DFT results

cubic ZnRu2W (110) (Fm-3m), 8.6 Å thick film
functional: vdW-DF3-opt1
remark: doubtful: it includes the strain energy of another functional's geometry
E_surf: 2.78 J/m2

tetragonal Al2AuTi3 (110) (P4/mmm), 8.0 Å thick film
functional: HSE
remark: doubtful: it includes the strain energy of another functional's geometry
E_surf: 1.82 J/m2

tetragonal La3Ba (P4/mmm)
functional: r²SCAN
average volume per atom: 41.8 Å³/atom

tetragonal Y2Sb (100) (P4/nmm), 8.8 Å thick film
functional: HISS+SOC
density of states within about 0.2 eV of the Fermi energy: 0.893 states/eV per atom

monoclinic NiV3O8 (C2), neutral O vacancy (site 1 of 4), 24-site supercell, all Δμ = 0 relative to the elemental phases
functional: GGA-PBEsol
defect formation enthalpy ΔHf: 5.03 eV

tetragonal InZn2Mg3 (110) (P4/mmm), 9.2 Å thick film
functional: PBEsol+D3
remark: doubtful: it includes the strain energy of another functional's geometry
E_surf: 1.11 J/m2

tetragonal ordered ZrPdCuGa0.5Al0.5 (P-4m2), neutral Pd-on-Cu antisite, 32-site supercell, all Δμ = 0 relative to the elemental phases
functional: vdW-DF
remark: doubtful: it includes the strain energy of another functional's geometry
defect formation enthalpy ΔHf: -0.51 eV

rhombohedral In3Se4 (R-3m), Co-on-In substitution (3-fold site), 1 out of 12
functional: rVV10
density of states within about 0.4 eV of the Fermi energy: 0.278 states/eV per atom
electron spin polarization in an energy window around EF: -17.69 %
total spin moment ms of the cell: 2.474 Bohr magnetons
maximum local spin moment: 2.019 Bohr magnetons

monoclinic In6NiRh5 (P2/m)
functional: HSE
density of states within about 0.4 eV of the Fermi energy: 0.287 states/eV per atom

monoclinic Cu3Pd2Y2 (100) (C2/m), 13.3 Å thick film
functional: r²SCAN
E_surf: 1.31 J/m2

Rb2BaSn2Se4 (C2/m), Sb substituting for Se (6-fold site), 1 in 12
functional: GGA-PBEsol
energy of substitution: 1.78 eV

rhombohedral InMg2N (11-20) (R-3m), 4.8 Å thick film
functional: optB88-vdW
density of states within about 0.2 eV of the Fermi energy: 0.328 states/eV per atom

CuNi3Sn2Sb (Cm)
functional: DFT-LDA
density of states within about 0.2 eV of the Fermi energy: 0.436 states/eV per atom

Sr2AsI (R-3m), (11-20) surface, 4.6 Å film
functional: HISS
valence band maximum below the vacuum level: 4.05 eV

orthorhombic NiZrGe (100) (Pnma), 6.5 Å thick film
functional: PBEsol+DMFT
long-time d-shell moment in the paramagnet (maximum over sites): 0.053 Bohr magnetons
largest unscreened (instantaneous) d-shell local moment: 1.028 Bohr magnetons
ratio of the quasiparticle effective mass to the band mass: 1.101

Ta2NbWRu2 (Cmmm)
functional: r2SCAN+SOC
density of states within about 0.4 eV of the Fermi energy: 0.697 states/eV per atom

Sc3Rh (Pnma), (110) surface, 7.8 Å film
functional: r²SCAN
workfunction: 3.61 eV

orthorhombic PdZrGe (Pnma)
functional: DFT-LDA
remark: doubtful: it includes the strain energy of another functional's geometry
formation energy from the elements: -0.97 eV per atom

rhombohedral ordered Lu2Sn0.5Ge1.5O7 (R-3m)
functional: GGA-PBEsol
CBM effective mass: 0.31 m_0

triclinic BiBr (bismuth(I) bromide) (P-1), Se-on-Bi substitution (site 3 of 4), 1 out of 16
functional: rVV10
energy of substitution: -0.15 eV

tetragonal RhRb4O5 (I4), F-on-O substitution (site 1 of 2), 1 out of 15
functional: HSE
remark: doubtful
calculated max. energy gap near EF: 0.496 eV

monoclinic SnTiHfS6 (Cm)
functional: PET-MAD-S 1.6+D3(BJ) (machine-learned potential)
average volume per atom: 21.5 Å³/atom

monoclinic MoW2TaSe8 (Cm), neutral W vacancy (site 2 of 2), 24-atom simulation cell
functional: rVV10
density of states within about 0.4 eV of the Fermi energy: 0.290 states/eV per atom

triclinic NaH4O2I (P-1), Se-on-I substitution, 1 out of 6
functional: HSE
energy of substitution: 2.24 eV